compound & symmetry & theory & calculated DD-RSH-CAM E$_{g}$(min. direct) − E$_{g}$(fundamental) [eV] \\
\hline
α-B2O3 & P3121 & DD-RSH-CAM & 0.27 \\
Na$_{6}$ZnS$_{4}$ & P6$_{3}$mc & DD-RSH-CAM with spin-orbit coupling & 0.00 \\
Al2GeTe & I-42d & DD-RSH-CAM with spin-orbit coupling & 0.00 \\
double perovskite barium zinc tungstate & - & DD-RSH-CAM with spin-orbit coupling & 0.06 \\
MgZn4S5 & I-4 & DD-RSH-CAM with spin-orbit coupling & 0.00 \\
wurtzite BeSe & P63mc & DD-RSH-CAM with spin-orbit coupling & 0.91 \\
Mg(BF$_{4}$)F & C2/c & DD-RSH-CAM & 0.03 \\
Bi$_{4}$O$_{3}$(BO$_{3}$)$_{2}$ & P2$_{1}$/c & DD-RSH-CAM with spin-orbit coupling & 0.00 \\
Sc2GeTe4 & Fd-3m & DD-RSH-CAM with spin-orbit coupling & 0.08 \\
CsAsSe$_{2}$ & P2$_{1}$/c & DD-RSH-CAM with spin-orbit coupling & 0.00 \\
Sc3BO6 & Cmc21 & DD-RSH-CAM & 0.04 \\
CaBiO$_{3}$ & R3 & DD-RSH-CAM with spin-orbit coupling & 0.19 \\